Within optPBE-vdW, ordered Y2CoNi3Si0.5Ge3.5 (I-42m) (remark: doubtful: it includes the strain energy of another functional's geometry) is found to have a mixing enthalpy with respect to P-4m2 Y2CoNi3Ge4 and P-4m2 Y2CoNi3Si4 of 1.622 meV/atom.